Computed values

4H-SiC, doped with 10^20.68 cm⁻³ Al, grown at 1475 °C with anion share 1; r2SCAN; log10 of the hole concentration in cm⁻³: 20.68; log10 of the compensating charge density in cm⁻³: 17.45; log₁₀ of the solubility C_sol in cm⁻³: 19.89; supersaturation of the dopant: 0.617 eV